DFT results

When CsK2NaAu2As2 (Pm) is calculated with r2SCAN (remark: doubtful: the cell and its end members may not have kept one structure), the energy of mixing from K3NaAu2As2 and Cs3NaAu2As2 in the Pm structure is 17.22 meV/atom.